Calculated properties

Calculations on niobium metal (Nb) (space group Im-3m, #229) (+2% biaxial strain in the (001) plane) with GGA-PBEsol yield a mass density of 8.676 g/cm³, an average nearest-neighbor distance ⟨dNN⟩ of 2.849 Å, a shortest Nb–neighbor distance in the first coordination shell of 2.849 Å, a maximum first-shell bond length around niobium of 2.849 Å and a (001) out-of-plane strain of -2.282 %. In the lab, unstrained Nb (Im-3m) shows a density of 8.6 g/cm³ (fibre).